Computed values

1. low-density non-crystalline InGaZnO₄ (mass density 5.53 g/cm³), O atom (bonded to 2 Ga and 1 Zn; 3.16 Å from the defect) at interstitial H (charge -1; as H on metal; nearest metals Zn at 1.7 Å, In at 1.9 Å, Zn at 3.0 Å, Ga at 3.3 Å and Ga at 3.5 Å): r2SCAN (remark: not checked against measurements; a learned potential made the glass; usually not the lowest form at this charge; without the cell's charged background, about 0.2 eV higher per unit of positive charge; with the core hole its sign may differ) O 1s binding energy shift without final-state effects, relative to the O average in the defect-free film -0.43 eV, initial-state oxygen 1s core-electron binding energy minus that of the same atom without the defect -0.15 eV
2. amorphous In-Zn oxide (In:Zn = 1:5), O atom (bonded to 1 In and 3 Zn; 3.06 Å from the defect) at interstitial H (charge +1; as a hydroxyl; nearest metals Zn at 2.5 Å, Zn at 2.5 Å, Zn at 2.6 Å, Zn at 2.7 Å and Zn at 2.8 Å): r2SCAN (remark: not checked against measurements; a learned potential made the glass; includes a lasting rearrangement of the glass; without the cell's charged background, about 0.2 eV higher per unit of positive charge; with the core hole its sign may differ) O 1s binding energy shift without final-state effects, relative to the O average in the defect-free film 0.08 eV, initial-state oxygen 1s core-electron binding energy minus that of the same atom without the defect -0.03 eV
3. amorphous In-Ga-Zn oxide (In:Ga:Zn = 2:1:2), O atom (bonded to 3 In and 1 Zn; 2.89 Å from the defect) at an O vacancy holding one H (charge -1; as H on metal; the missing O was bonded to 2 In and 2 Zn; nearest metals In at 2.2 Å, In at 2.2 Å, Zn at 2.5 Å, Zn at 2.9 Å and Zn at 3.0 Å): r2SCAN (remark: not checked against measurements; a learned potential made the glass; it may ionize in a larger cell; metals trap two of the electrons, and in HSE06 such forms are almost never as stable as charge +1; includes a lasting rearrangement of the glass; without the cell's charged background, about 0.2 eV higher per unit of positive charge; with the core hole its sign may differ) O 1s binding energy shift without final-state effects, relative to the O average in the defect-free film -0.47 eV, initial-state oxygen 1s core-electron binding energy minus that of the same atom without the defect -0.06 eV
4. amorphous oxide with a metal composition of In:Ga:Zn = 4:1:1, O atom (bonded to 2 In and 2 Zn; 2.98 Å from the defect) at interstitial H (charge -1; as a hydroxyl; nearest metals Zn at 2.3 Å, In at 2.5 Å, In at 2.6 Å, In at 2.6 Å and In at 2.8 Å): r2SCAN (remark: not checked against measurements; a learned potential made the glass; it may ionize in a larger cell; metals trap two of the electrons, and in HSE06 such forms are almost never as stable as charge +1; without the cell's charged background, about 0.2 eV higher per unit of positive charge; with the core hole its sign may differ) O 1s binding energy shift without final-state effects, relative to the O average in the defect-free film -0.19 eV, initial-state oxygen 1s core-electron binding energy minus that of the same atom without the defect 0.25 eV